| Formula | Symmetry | Method | Result |
|---|---|---|---|
| Al5Ta2V3O14N2 | P1 | HSE06 hybrid DFT | computed Eg^dir 2.65 eV; ρ 5.95 g cm⁻³; ΔE vs. competing phases 114 meV atom⁻¹ |
| Zn2S3 | Pmn21 | r2SCAN+rVV10 | computed Eg^dir 0.92 eV |